According to r2SCAN ΔSCF on r2SCAN+rVV10 geometries, a Cl atom (bonded to 3 Rh of the surface) of the adsorbed product of the step TaCl5 → TaCl4* + Cl* on bare Rh(111) (coverage 1.01 per nm²) (remark: its lab check passed, but had no case like this; the product may have lower forms) has a BE(Cl 2p3/2) relative to the Fermi edge with single-line experimental calibration of 198.52 eV.

According to r2SCAN+rVV10, the reaction O-H* + O-NbCl4* → (O)2NbCl3* + HCl (later ligand exchange; following O-H* + NbCl5 → O-NbCl4* + HCl; the grafted Nb is bonded to one O and one OH of the surface) on amorphous SiO2 surface with an OH density of 4.1 nm⁻² (1.45 nm² surface cell) (remark: one patch of a glass that a learned potential made) has a Bader charge on the reacting Nb atom in the transition state of 2.68 e and a Bader charge on the reacting Cl atom in the transition state of -0.60 e.

According to r2SCAN on r2SCAN+rVV10 geometries, an I atom (bonded to Hf; one of 2 alike) of intact adsorbed HfI4 on bare CoSi2(111), ending in a Si-Co-Si trilayer (coverage 0.91 per nm²) (remark: at best metastable, as a reacted form is lower) has a ground-state Bader charge of I of -0.51 e, a Q_Bader of I (final state, incl. core-hole charge) of 0.04 e, a ΔN_Bader of the adsorbate (core-hole state minus ground state, overestimates charge transfer) of 0.72 and an initial-state ΔBE(I 3d5/2) range across like atoms (max − min) of 0.08 eV.

According to r2SCAN+rVV10, polar orthorhombic (Pca21) ZrO2 with Ba on 3.12% of the cation sites and Mo on 3.12% of the cation sites (stress-free, one quasi-random Zr30BaMoO64 cell, uniform polarization reversal through the tetragonal structure) has a volume per cation site at the transition state of 34.69 Å3 and a calculated band gap (at the transition state) of 2.4 eV.